Calculated properties

trigonal Pt₂TiSSe₅ [P3m1], Sb on the S site, 1 in 4 by r²SCAN+D3(BJ) → substitution energy 0.51 eV
monoclinic NbVO₄ [P2/c] by GGA-PBEsol → volume 10.6 Å³/atom